- tetragonal LiAlH4 in I41/a: rev-vdW-DF2 density ρ 1.18 g/cm³, energy above the convex hull of competing phases 17 meV per atom [measured: LiAlH4 (monoclinic, P21/c): density 0.917 g/cm³]
- PuNi3-type YIr3: r2SCAN meta-GGA density ρ 15.75 g/cm³, energy above the convex hull of competing phases 12 meV per atom, cohesive energy per atom 7.02 eV atom⁻¹, DOS at the Fermi level 0.91 per eV per atom